First-principles data

At the r2SCAN meta-GGA level, bcc Mo symmetric tilt Σ9 (221)/[11̄0] GB with S solute (solute concentration at the boundary of 1 atom/0.89 nm²) (remark: only its sign was checked against measurements) shows a Rice-Wang change in the work of separation per solute atom (negative if embrittling) (solute left where the cleavage finds it) of -1.83 eV and a change in the work of separation per area (solute left where the cleavage finds it) of -0.33 J/m².
At the DFT (PBEsol) level, hcp-Ru STGB (101̄1)[12̄10] with Hf solute (solute concentration at the boundary of 1 atom/0.66 nm²) (remark: only its sign in r2SCAN was checked against measurements) shows a Rice-Wang change in the work of separation per solute atom (negative if embrittling) (solute at its most stable site on either fracture surface) of -0.78 eV.
According to DFT (PBEsol), O solute at the Σ13 (431)/[1̄11] symmetrical tilt grain boundary of fcc Cu (solute concentration at the boundary of 1 atom/0.98 nm²) (remark: only its sign in r2SCAN was checked against measurements) has a Rice-Wang change in the work of separation per solute atom (negative if embrittling) (solute at its most stable site on either fracture surface) of -0.98 eV.